First-principles data

At the PBE0-D3(BJ)/SMD//B3LYP-D4 level, aqueous hydrolysis of the Si–O bond in the Ti silicate model cluster Si(OH)3-OTi(OH)3 with the assistance of H3PO4 (3 additional explicit H₂O, etchant at 1 mol L⁻¹, associative reaction path) (remark: this method missed its lab check; in ωB97M-V/SMD it lies below a neighboring minimum, so is no barrier from that side; includes the metal's uptake of water; the metal may hold too few waters; forms with a further bridge, which can be much lower, were left out) shows a Gibbs energy of the first transition state relative to the separated reactants (Si-O forms, 25 °C) of 52.4 kJ/mol.

At the PBE0-D3(BJ)/SMD//B3LYP-D4 level, the aqueous-phase hydrolysis of the Si-Ge linkage by water in the SiH2F-GeH3 cluster representing SiGe (associative mechanism, in pure water, 3 extra water molecules treated explicitly) (remark: this method missed its lab check; in ωB97M-V/SMD it lies below a neighboring minimum, so is no barrier from that side) shows a Gibbs energy of the first transition state relative to the separated reactants (Si-O forms and 2 H transfers, 25 °C) of 59.8 kJ/mol.